Computed values

At the MACE-MPA-0 (machine-learned potential) level, Cl2EuHfO2 (space group P4mm, #99) shows an average volume per atom of 18.1 Å^3/atom.